Computed values

AlGa<sub>2</sub>As<sub>3</sub> (aluminum gallium arsenide) (P3m1, trigonal) by HSE03 => computed direct gap E<sub>g</sub>,dir 1.486 eV
cubic thallium iodide by PBE => direction-averaged optical dielectric constant 6.640 [experimental value: TlI (Cmcm): electronic permittivity = 7.7 (square of refractive index, labelled sodium D line)]